First-principles data

Formula  Symmetry  Case  Method  Result
SrMgAu  Pnma  (001) surface, 4.5 Å film  LDA  work function 1.70 eV
hexagonal Ag2In  P-62m  Cd(In) (site 1 of 2), 16.7% Cd  r²SCAN  lattice constant a 8.093 Å; lattice constant c 2.992 Å; mean distance from the doped site to its 11 nearest neighbours 2.915 Å; change in volume per atom -0.985 %
Pb5SnS3Se3  P3m1  -  r²SCAN+rVV10+SOC  calculated gap between filled and empty levels 0.083 eV
tetragonal MgNbGa2  P4/mmm  V(Mg)^{0}, 32-atom cell  optPBE-vdW  density of states within about 0.4 eV of the Fermi level 0.513 states/eV per atom